Computed values

formula  symmetry  method  remark  net spin moment [Bohr magnetons per atom]
triclinic SrY7Cr8Te8O48  P-1  r2SCAN+U  the magnetic order is undecided  0.15